First-principles data

CH2CH2I adsorbed on Rh(111) precovered with 1.9 (Cp) per nm², 1.57 nm² cell / rev-vdW-DF2 (remark: an adsorbed state may be short-lived) / minimum bond length from adsorbed-species carbon to surface rhodium 2.10 Å / minimum bond length from adsorbed-species iodine to surface rhodium 2.60 Å / length of the longest C-H bond within the adsorbed species 1.11 Å / C–C bond distance in the adsorbate 1.50 Å / C–I bond length in the adsorbate 2.24 Å